Calculations on a (110)-oriented surface of Pt1 Ta1 [P4/mmm, tetragonal] (9.9 Å thick) with HSE06 (remark: doubtful: it includes the strain energy of another functional's geometry) yield a specific surface energy of 2.82 J/m².